| compound | system | functional | substrate deformation energy E_def,sub [eV] | adsorbate contribution to the deformation energy [eV] | interaction energy between the distorted adsorbate and distorted surface [eV] | nonlocal correlation contribution to the adsorption energy (dispersion) [eV] | change in zero-point energy upon adsorption [eV] | highest normal-mode wavenumber of the adsorbate in the harmonic approximation [1/cm] |
|---|---|---|---|---|---|---|---|---|
| SiH4 adsorbed on α-quartz SiO2(0001) with 9.7 F per nm² | coverage 0.70 per nm², intact | r2SCAN+rVV10 | 0.00 | 0.00 | -0.17 | -0.11 | 0.04 | 2248 |